crystal & case & functional & remark & E_B(Hf 4f7/2) (adsorbate-free surface E_vac = 0, calibrated to one experimental line) [eV] \\
\hline
hydroxylated monoclinic HfO₂ (1̄11) facet with 2.3 terminal OH and 2.3 μ-OH groups per nm² & surface Hf atom (bonded to 6 O, and to Br of the adsorbate; 1.8 Å below the adsorbate-free surface's top heavy atom; one of 3 alike) beside reacted HfBr4 (split into Br3Hf (on Hf and O) and Br (on Hf)), surface coverage 0.76 nm⁻² & HSE06 ΔSCF on r2SCAN+rVV10 geometries & its lab check passed, but had no case like this; its calibration, in a metal, may not carry over; other products may be lower; less sure for a transition metal in a compound & 21.46 \\
hydroxylated α-Al2O3(0001), with 15.3 bridging OH per nm² & Hf atom (in C13H17HfO; bonded to O and 6 C, and to 3 O of the surface) of the adsorbed product of the step O-H* + Hf(MeCp)2Me(OMe) → O-Hf(MeCp)2(OMe)* + CH4, coverage 0.73 per nm² & PBEsol ΔSCF on r2SCAN+rVV10 geometries & its lab check passed, but had no case like this; its calibration, in a metal, may not carry over; the product may have lower forms; less sure for a transition metal in a compound & 19.75 \\